Simulation summary

At the PBE level, neutral aluminum on the arsenic site (Al(As)) in Al₂PAs (space group P4̄m2) (32-site supercell, all Δμ = 0 relative to the elemental phases) (remark: doubtful: it includes the strain energy of another functional's geometry) shows a formation energy of 3.9 eV. According to PET-OMat-S (machine-learned potential), a neutral vacant nitrogen site (Va(N)) (next to 3 Si) in Ge₃Si₃N₈ (space group P6̄) (28-site supercell, all Δμ = 0 relative to the elemental phases) has a formation energy of 4.5 eV. At the PBE level, a neutral vacant scandium site (Va(Sc)) (site 1 of 2) in LaGaSc₂O₆ (space group R3) (40-site supercell, all Δμ = 0 relative to the elemental phases) shows a formation energy of 11.9 eV. At the PBE+D3(BJ) level, neutral arsenic on the gallium site (As(Ga)) (site 4 of 5) in Ga₅PAs₄ (space group Cm) (30-site supercell, all Δμ = 0 relative to the elemental phases) (remark: doubtful: it includes the strain energy of another functional's geometry) shows a formation energy of 2.0 eV. At the PBEsol level, a neutral vacant nitrogen site (Va(N)) in HfZrCN (space group R3m) (28-site supercell, all Δμ = 0 relative to the elemental phases) shows a formation energy of 3.3 eV. At the PBE level, a neutral vacant germanium site (Va(Ge)) in GeSi₃ (space group R3̄m) (32-atom supercell, Ge-rich conditions) shows a formation energy of 3.2 eV. According to PET-OMat-S (machine-learned potential), neutral antimony on the indium site (Sb(In)) (next to 4 As) in In₃As₂Sb (space group P3m1) (24-site supercell, all Δμ = 0 relative to the elemental phases) has a formation energy of 1.2 eV. At the PBE level, neutral palladium on the manganese site (Pd(Mn)) in MnFePd₆ (space group Fm3̄m) (32-site supercell, all Δμ = 0 relative to the elemental phases) shows a formation energy of 1.1 eV. According to MACE-MPA-0+D3(BJ) (machine-learned potential), a neutral O vacancy (site 1 of 4) in CdZn3O4 (space group P3m1) (32-atom cell, from the pure elements) has a formation energy of 4.4 eV. According to LDA, neutral indium on the potassium site (In(K)) in KInS₂ (space group R3̄m) (28-site supercell, all Δμ = 0 relative to the elemental phases) (remark: doubtful: it includes the strain energy of another functional's geometry) has a formation energy of 1.9 eV. According to PBE, a neutral vacant silicon site (Va(Si)) (site 3 of 7) in GeSi₇ (space group P1) (32-atom supercell, Ge-rich conditions) (remark: doubtful: it includes the strain energy of another functional's geometry) has a formation energy of 2.7 eV. According to PBE+D3(BJ), a neutral vacant selenium site (Va(Se)) (site 2 of 7) in Hf₃TaSe₇Te (space group P3m1) (36-site supercell, all Δμ = 0 relative to the elemental phases) has a formation energy of 2.7 eV.